DFT results

MoSeTe in No. 187, ε$_{biax}$ = +2% in the (0001) plane; DFT (LDA); total energy per atom referenced to zero strain: 10.52 meV/atom; average in-plane stress (tensile positive): 3.683 GPa
PtNiGa2 in P4/mmm; DFT-PBEsol; elastic tensor component C$_{44}$: 54.51 GPa